{"compound": "Mo/o-Hf0.5Zr0.5O2/Mo stack in short circuit ((001)-oriented Pca2_1 film, (110)-oriented metal)", "system": "8 cation planes, ordered alloy, bcc Mo strained to fit the film, single-domain abrupt model, P vs cubic fluorite, P↑ (bottom to top), one added O atom between cation planes 1 and 2 from the bottom, one per 79 Å², zero net charge, planes counted from the interface that P points away from", "method": "r²SCAN+rVV10", "remark": "not checked against measurements; the defect may be spread over several sites", "mean Bader charge per cation in cation plane 7 [e]": 2.66, "mean Bader charge per cation in cation plane 8 [e]": 2.29}